First-principles data

According to r2SCAN meta-GGA, Sn substituting for Hf in monoclinic HfO$_{2}$ in No. 14 (neutral) has a distance between Sn and its 7th closest O neighbour of 2.35 Å and a bond-stretching force constant k between Sn and its 7th closest O atom of -1.3 eV/Å². At the r2SCAN meta-GGA level, Sn substituting for In in ZnInGaO$_{4}$ in No. 160 (ordered model, charge +1) shows a tin–oxygen distance for the 6 closest oxygen neighbors of 2.10 Å and a Sn–O stretching force constant for the 6 nearest O neighbors of 6.3 eV/Å².